A surface Pt atom (bonded to 9 Pt, and to N of the adsorbate; 0.1 Å above the adsorbate-free surface's top heavy atom) beside intact adsorbed NH3 on clean Pt(111) (θ = 0.94 nm⁻²) was studied in r²SCAN+rVV10, where its lower end of the Pt–Pt bond-length range equals 2.81 angstrom, its longest Pt-Pt bond distance equals 2.83 angstrom and its d(Pt–N_ads) equals 2.10 angstrom.